{"compound": "germanium monosulfide (001) covered by thallium chloride (100)", "method": "r2SCAN+rVV10", "separation work [J/m²]": 0.227, "shortest nearest-neighbour distance across the interface [Å]": 3.29, "interface dipole barrier [eV]": -0.375}
{"compound": "I41/amd Sn(110) on P6/mmm VB2(10-12), fit 3", "method": "r2SCAN+rVV10", "separation work [J/m²]": 2.38, "shortest nearest-neighbour distance across the interface [Å]": 2.60, "ΔΦ (film relative to the substrate) [eV]": 0.706}
{"compound": "tetragonal barium titanate (210) covered by RbLuSe2 (10-14)", "method": "r2SCAN+rVV10", "separation work [J/m²]": 1.44, "shortest nearest-neighbour distance across the interface [Å]": 2.21, "interface dipole barrier [eV]": 0.215}
{"compound": "Bi2OS2 (001) covered by tin telluride (100)", "method": "r2SCAN+rVV10", "separation work [J/m²]": 0.398, "shortest nearest-neighbour distance across the interface [Å]": 3.13, "interface dipole barrier [eV]": 0.0350}
{"compound": "cubic germanium telluride (110) covered by tetragonal zirconia (100), coincidence cell 2", "method": "r2SCAN+rVV10", "separation work [J/m²]": 0.765, "shortest nearest-neighbour distance across the interface [Å]": 1.88, "interface dipole barrier [eV]": -1.57}
{"compound": "diyttrium carbide (0001) covered by gold (111)", "method": "r2SCAN+rVV10", "separation work [J/m²]": 3.61, "shortest nearest-neighbour distance across the interface [Å]": 2.91, "ΔΦ (film relative to the substrate) [eV]": 1.16}
{"compound": "LaMg2 (111) covered by LaZn (111)", "method": "r2SCAN+rVV10", "separation work [J/m²]": 1.87, "shortest nearest-neighbour distance across the interface [Å]": 2.69, "ΔΦ (film relative to the substrate) [eV]": 0.273}
{"compound": "Pt3Sn (111) on top of fluorite-structured calcium fluoride (111)", "method": "r2SCAN+rVV10", "remark": "this method failed a lab check: a work of adhesion's change between two substrates", "ideal work of separation (W_sep) [J/m²]": 0.430, "effective work of adhesion min(W_sep, 2γ_metal) [J/m²]": 0.433, "wetting angle [deg]": 138}